DFT results

SCAN run on tetragonal ordered CaTe0.5Se0.5 in P4/mmm, #123 finished: E_mix (ref. CaSe and CaTe, both Fm-3m) = 48.42 meV atom⁻¹